DFT results

- Pt3Sn2 [Pnma]: PET-OMat-S (machine-learned potential) (remark: without LO-TO splitting) highest Γ-point phonon frequency 213 cm⁻¹
- WMo4S4Se6 [Cm]: HSE06+D3(BJ) theoretical Eg (direct) 1.986 eV
- GeSiC [P-3m1], neutral Si antisite on the C site (Si_C), 24-atom cell, from the pure elements: vdW-DF-cx (remark: doubtful: it includes the strain energy of another functional's geometry) E_form -0.26 eV
- Mg2Cd2Zn4Te5Se3 [Pm]: r²SCAN me* 0.14 m₀
- Nb2W [I4/mmm]: r²SCAN lattice parameter along the a axis 3.238 Å, unit cell dimension c 9.846 Å, calculated density 11.89 g/cm^3, average nearest-neighbor distance ⟨dNN⟩ 2.789 Å, shortest interatomic distance 2.789 Å
- SnGe8C [Cm], In substitutional on Ge (In_Ge) (site 4 of 8), 1 in 24: AM05 (remark: doubtful: it includes the strain energy of another functional's geometry) substitution energy E_sub 0.68 eV
- Lu3In3Te2Se4 [P1]: r²SCAN (remark: doubtful) me* 0.38 m₀
- kesterite Cu2ZnGeS4 [I-4], As substituting for Ge, 1 in 4: r²SCAN lattice parameter along the a axis 5.330 Å, unit cell dimension c 10.55 Å, ⟨dNN⟩ (dopant site, 4-fold coordination) 2.376 Å, per-atom volume change ΔV/V0 1.110 %
- Ti3Mo3Al2 [R32]: PBEsol V/N 15.4 Å^3/atom
- Li2TlCl3 [Immm], (010) surface, 12.8 Å film: LDA (remark: doubtful: it includes the strain energy of another functional's geometry) surface energy γ 0.23 J m⁻²
- Ga4AlBN4Bi2 [Cm]: PBEsol formation energy per atom -0.01 eV/atom
- wolframite InTaO4 [P2/c], Tl substitutional on In (Tl_In), 25% Tl: GW (G₀W₀@PBEsol) theoretical maximum gap around the Fermi energy 4.355 eV, theoretical energy separation between the highest filled and lowest empty states 4.355 eV
- BaSr3O4 [Cmmm], Y substituting for Ba, 1 in 4: r²SCAN substitution energy E_sub -0.96 eV
- Ra4Mg4SbP3H4 [P3m1]: r²SCAN (remark: doubtful) mh* (harmonic average over directions) 1.100 m₀
- Cd6SnO8 [Fm-3m], neutral O vacancy (6-fold site), 30-atom cell, from the pure elements: HSE06 (remark: doubtful: it includes the strain energy of another functional's geometry) E_form 3.16 eV
- V4Ni3 [P6/mmm]: LDA (remark: doubtful: it includes the strain energy of another functional's geometry) formation energy per atom -0.19 eV/atom
- Ag4Si [P-421c], (001) surface, 8.6 Å film: r²SCAN (remark: doubtful: it includes the strain energy of another functional's geometry) surface energy γ 1.13 J m⁻²
- TaNiSi [P-62m], (10-10) surface, 10.6 Å film: HSE06 near-Fermi-level density of states (DOS, window half-width ≈ 0.2 eV) 0.403 states/eV per atom
- Ag3AsO4 [P-43n], Na substitutional on As (Na_As), 1 in 4: vdW-DF3-opt1 near-Fermi-level density of states (DOS, window half-width ≈ 0.4 eV) 0.447 states/eV per atom
- NiAuSn6 [C2/m]: PBEsol bulk modulus B0 70 GPa
- Mn3Fe2Ge3 [P63/mcm], Os substituting for Fe, 1 in 8: vdW-DF-cx (remark: doubtful: it includes the strain energy of another functional's geometry) substitution energy E_sub 0.89 eV
- MgEr2 [I4/mmm]: PBEsol magnetization M 1.50 μ_B/atom
- LaPuBr6 [P-3]: PET-OMat-S (machine-learned potential) V/N 31.3 Å^3/atom
- stibnite Sb2S3 [Pnma], Si substituting for Sb (3-fold site), 1 in 16: r²SCAN (remark: doubtful: it includes the strain energy of another functional's geometry) substitution energy E_sub 0.43 eV
- Au5Al, (10-10) film, about 13 Å thick ({11-20} on the underlying hexagonal axes): PBEsol theoretical bandgap 0.00 eV
- TiNb2WAl12 [Cmm2], neutral Ti-on-Al antisite (next to 8 Al, 2 Ti and 2 W), 48-atom cell: optB88-vdW near-Fermi-level density of states (DOS, window half-width ≈ 0.4 eV) 0.273 states/eV per atom
- Cs2CdPb [Cm]: HSE06 lattice parameter along the a axis 17.99 Å, b 14.33 Å, unit cell dimension c 12.20 Å
- Cr2TiO4 [Fddd], neutral O interstitial, 28-atom cell: MGGAC total magnetic moment per cell 0.007 μ_B, max. atomic spin moment ms 3.557 μ_B
- ZnAl2Se3Te [P1], neutral vacancy on the Al sublattice (V_Al) (site 2 of 2), 35-atom cell: HISS theoretical energy separation between the highest filled and lowest empty states 1.112 eV, total magnetic moment per cell 1 μ_B, max. atomic spin moment ms 0.367 μ_B
- ZrSnS4 [P21/m]: r²SCAN+D3(BJ) mh* (harmonic average over directions) 0.997 m₀
- Ta2Mo2C3 (001) [C2/m], 5.2 Å film: PET-OMAD-S (machine-learned potential) surface energy γ 2.27 J m⁻²
- MoSi7C8 [I-4m2]: optB88-vdW near-Fermi-level density of states (DOS, window half-width ≈ 0.4 eV) 0.207 states/eV per atom, spin polarization near the Fermi level -3.08 %, max. atomic spin moment ms 1.271 μ_B